Simulation summary

compound & system & functional & remark & a$_{iso}$(⁹¹Zr) [MHz] \\
\hline
baddeleyite (zirconium oxide) & Ge–Ge defect pair (GeZr–GeZr), charge +1, spin 1/2, about Ci symmetry, nucleus: Zr with 7 O at 2.01 to 2.31 Å, 2.26 Å from the atom with the most spin, mean of 2 alike & HSE06 & the isotropic part is numerically unsure by about 3 MHz; the isotropic part lacks core polarization & 2.52 \\